Simulation summary

formula	space group	theory	average bond length from Y to its 8 closest atoms [angstrom]
M'-YTaO4	P2/c	LDA	2.327